crystal; space group; theory; result; observed
Mn2GeSe4; I-42m; r²SCAN+rVV10; "energy above hull (E_hull) 23 meV/atom; cohesive energy E_c 3.75 eV per atom; theoretical density 4.62 g/cm³"; Mn2GeSe4 (orthorhombic): density 5.062 g/cm³ (X-ray density from lattice parameters)
CuRuO3; Im-3; r²SCAN; "C11 419 GPa; C12 155 GPa; C44 70.1 GPa"; -